{"compound": "substitutionally I-doped w-CdS (P6₃mc), I_S at 2.78% site fraction of the S sublattice, 5.5×10²⁰ cm⁻³", "system": "neutral dopants in a periodic supercell, lattice constants fixed at the undoped r2SCAN+rVV10 values, without SOC", "method": "TASK on r2SCAN geometries", "remark": "the same calculation in HSE06 missed its lab check", "free-carrier optical mass for light polarised along c (rigid-band host, equal electron concentration) [mₑ]": 0.366, "free-carrier optical mass for light polarized perpendicular to c (rigid-band host, equal electron concentration) [mₑ]": 0.413}
{"compound": "wurtzite CdS (P6₃mc) in which Cl replaces 6.25% of the S atoms, a dopant density of 1.2×10²¹ cm⁻³", "system": "neutral dopants in a periodic supercell, lattice constants fixed at the undoped r2SCAN+rVV10 values, without SOC", "method": "LAK on r2SCAN geometries", "remark": "the same calculation in HSE06 missed its lab check", "free-carrier optical mass for light polarised along c (rigid-band host, equal electron concentration) [mₑ]": 0.490, "free-carrier optical mass for light polarized perpendicular to c (rigid-band host, equal electron concentration) [mₑ]": 0.518}
{"compound": "InGaZnO4 (R3m) with Re on 11.1% of the Zn sites (1.4×10²¹ cm⁻³)", "system": "crystal with Ga and Zn in separate layers, periodic array of neutral dopants, at the undoped r2SCAN lattice, site symmetry 1, no spin-orbit coupling", "method": "LAK on r2SCAN geometries", "remark": "the same calculation in HSE06 missed its lab check; another form is close in energy, and other methods may prefer it", "free-carrier optical mass for light polarised along c (rigid-band host, equal electron concentration) [mₑ]": 0.518, "free-carrier optical mass for light polarized perpendicular to c (rigid-band host, equal electron concentration) [mₑ]": 0.444}
{"compound": "InAlP2 (P-4m2) with Be on 6.25% of the In sites (6.8×10²⁰ cm⁻³)", "system": "ordered alloy, periodic array of neutral dopants, at the undoped r2SCAN lattice, no spin-orbit coupling", "method": "r2SCAN meta-GGA", "remark": "the same calculation in HSE06 missed its lab check", "m*_opt along c (rigid-band model of the undoped host at the same hole density) [mₑ]": 0.747, "optical effective mass in the plane normal to c of the pure host with the Fermi level rigidly shifted to give the same hole density [mₑ]": 0.625}